rutile SnO2 in P42/mnm, Al on Sn's site next to Nb on Sn's site, charge +1, spin 1/2, about Cs symmetry, nucleus: Sn with 6 O at 2.03 to 2.25 Å, 2.25 Å from the atom with the most spin by hybrid DFT (HSE06) (remark: the isotropic part lacks core polarization) → Fermi contact term of the ¹¹⁹Sn hyperfine interaction 81.6 MHz, ¹¹⁹Sn dipolar hyperfine coupling T (A∥ = a_iso + 2T) 5.62 MHz